Crystal & Symmetry & Case & Theory & Remark & Result \\
\hline
pre-reaction complex of the gas-phase ligand exchange Hf(C2H5)F3 + Zn(C2H5)2 → Hf(C2H5)2F2 + Zn(C2H5)F & - & singlet & PBE0-D3(BJ)//ωB97X-D3(BJ) & not checked against measurements & enthalpy at 298 K relative to the separated reactants -18.4 kJ/mol \\
Sc,H-codoped polar orthorhombic HfO2 (Pca2₁) with Sc on 6.25% of cation sites and H on 3.12% of anion sites & - & stress-free, one quasi-random Hf30Sc2O62H2 cell, lowest unconstrained path found for polarization reversal in 32 formula units & HSE06 on r2SCAN+rVV10 geometries & - & calculated band gap (at the transition state) 5.77 eV \\
the reaction MoCp2Cl2* + H* → MoCp2Cl* + HCl* on Mo(110) precovered with 11.4 H per nm² & - & 1.75 nm² cell & r2SCAN+rVV10//rev-vdW-DF2 & the same calculation in rev-vdW-DF2 missed its lab check on clean surfaces' barriers; a lower path, on which other bonds change too, may exist; the clean surface was searched harder than the layer; only an estimate, as no saddle converged; it binds differently on the clean surface; the clean surface's cell may differ in width; the clean surface's value is doubtful & energy of the transition state less that on the clean surface, both relative to the gas 1.12 eV \\
wurtzite-phase Zn0.67Mg0.33O in which sulfur occupies 8.33% of the anion positions & - & stress-free, one quasi-random Zn32Mg16O44S4 cell & DFT-PBEsol & not checked against measurements & static permittivity perpendicular to c (at fixed strain) 8.27; static permittivity along c (at fixed strain) 9.41 \\
antipolar orthorhombic Pbca ZrO2 with cation fractions of 6.25% barium and 6.25% molybdenum & - & stress-free, one quasi-random Zr28Ba2Mo2O64 cell & DFT-PBEsol & not checked against measurements & shortest edge of the pseudocubic cell 5.076 Å; middle edge of the pseudocubic cell 5.121 Å; longest edge of the pseudocubic cell 5.266 Å \\
(111) surface of CaF2 & - & reaction Ca* + F* + Si(CH3)3(OCH3)(g) → Ca(OCH3)* + SiF(CH3)3(g) at a top Ca atom (originally bonded to 7 F), 1.52 nm² cell & rev-vdW-DF2//r2SCAN+rVV10 & not checked against measurements & reaction energy of the ligand's uptake 0.25 eV \\
ordered Mg0.5Zn0.5Se & P-4m2, #115 & As_Mg defect, an ordered alloy & DD-RSH-CAM & - & emission width at 300 K (hole capture at charge 0) 0.55 eV \\
gas-phase dissociative ionization e⁻ + LaCl2(OEt) → LaCl(OEt) + Cl⁺ + 2 e⁻ & - & - & PBE0-D3(BJ)//ωB97X-D3(BJ) & not checked against measurements & thermochemical threshold energy at 0 K 18.19 eV \\
HfSiO4 & I41/amd & La on Hf's site next to P on Si's site, charge -1, spin 1/2, about C1 symmetry, nucleus: Hf with 8 O at 2.11 to 2.27 Å, 3.68 Å from the atom with the most spin & DFT-HSE06 & this charge is never the stable one; the isotropic part lacks core polarization & isotropic ¹⁷⁷Hf hyperfine coupling a 6.70 MHz; axial ¹⁷⁷Hf hyperfine coupling b (A∥ = a + 2b) 0.52 MHz \\
β-Ga2O3 & C2/m & Hf on Ga's site next to a vacancy of Ga, on the Ga site with 4 O neighbours at a mean 1.84 Å and the Ga site with 4 O neighbours at a mean 1.84 Å, net spin 1 μB at charge -1 and 0 μB at charge -2, in a metastable form at charge -1 & DFT-r2SCAN & it has rearranged away from the named sites; one charge is never the lowest (negative U); from an extrapolated curve; such values missed their lab check & relaxation energy (charge -1, from the geometry of charge -2) 0.58 eV; Huang Rhys factor (charge -1, from the geometry of charge -2) 14 \\
AsGa & - & (Sn_Ga + Si_As) complex, in its lowest form at each charge & DFT-HSE06 & - & change in formation energy at a hydrostatic volume change of -1.5% (charge 0) 64 meV; change in formation energy at a hydrostatic volume change of +1.5% (charge 0) -62 meV; change in formation energy at -2% biaxial strain in the (001) plane in the most favourable orientation (charge 0) 99 meV; change in formation energy at +2% biaxial strain in the (001) plane in the most favourable orientation (charge 0) -94 meV; change in formation energy at -1% strain under uniaxial stress along [110] in the most favourable orientation (charge 0) 23 meV; change in formation energy at +1% strain under uniaxial stress along [110] in the most favourable orientation (charge 0) -24 meV \\
amorphous InGaO_x (In/Ga = 3/1) & - & In atom (bonded to 5 O; 3.56 Å from the defect) at an O vacancy holding one H (charge +1; as H on metal; the missing O was bonded to 4 In; nearest metals In at 2.2 Å, In at 2.3 Å, In at 2.3 Å, In at 2.4 Å and In at 3.6 Å) & LAK on r2SCAN geometries & such values missed their lab check, which had only other elements; a learned potential made the glass & quadrupole coupling C_Q of ¹¹⁵In -388 MHz \\